{"formula": "ZrGeTe4", "sg": "Cmc2_1", "xc": "DFT-PBE", "E_form [eV/atom]": -0.52}
{"formula": "Cu2Zn", "sg": "Cmcm", "xc": "DFT-PBEsol", "cell parameter a [angstrom]": 3.576, "cell parameter along the b axis [angstrom]": 10.97, "unit-cell parameter c [angstrom]": 3.685, "mass density [g/cm^3]": 8.841, "mean NN distance [angstrom]": 2.530, "shortest interatomic distance [angstrom]": 2.511}
{"formula": "Ca2SnPCl3", "sg": "P4/mmm", "case": "Se on the P site (SeP), 1 of 4 replaced", "xc": "DFT-PBEsol", "ΔE_sub [eV]": -0.77}
{"formula": "Pt2GeSi", "sg": "Pmc2_1", "case": "neutral Si-on-Ge antisite defect (SiGe), 32-atom simulation cell", "xc": "DFT-r2SCAN", "mean radial shift ⟨Δr⟩ of the defect's first neighbours (negative if inward) [angstrom]": -0.050, "largest host-atom relaxation distance [angstrom]": 0.096}